monoclinic IrBiO4 (C2/c) | DFT (r2SCAN) | EFG V_zz (Ir): 16.8 ×10²¹ V/m² | asymmetry parameter of the electric field gradient at Ir: 0.58
K3Fe2H9 (P63/mmc) | hybrid DFT (HSE06) | calculated minimum direct energy gap: 2.96 eV
cubic V2SiO4 (Fd-3m) | r2SCAN+SOC | magnetic anisotropy energy density: 0.076 MJ/m³ | anisotropy energy E_ani: 0.017 meV per magnetic atom
orthorhombic MnTiHf (Imma) | DFT (r2SCAN) | Curie point T_c: 472 K | mean-field estimate of the ordering temperature: 539 K | Curie–Weiss temperature: 539 K
cubic Mn2VTi (Fm-3m) | DFT (r2SCAN) | ratio of bulk modulus to shear modulus: 1.07
hexagonal lutetium (P6_3/mmc) | DFT (r2SCAN) | number of interstitial electrons per formula unit: 0.02
rhombohedral Ga3Au6Sr2 (R-3c), 197Au nuclear gamma resonance (NGR) spectrum | DFT (r2SCAN) | Au quadrupole splitting: 2.41 mm/s | EFG V_zz (Au): 21.3 ×10²¹ V/m² | asymmetry parameter of the electric field gradient at Au: 0.64
Ba(O2)2 (C2/c) | hybrid DFT (HSE06) | maximum absolute local magnetic moment on O (atomic-sphere integration): 0.34 μ_B